Nb1 Ru3 Ti2, (110) slab, slab thickness ca. 9 Å, Miller indices {110} in the underlying cubic lattice, Co substitution at the outermost Ru positions / HSE / density of states within about 0.2 eV of the Fermi energy: 0.442 states/eV per atom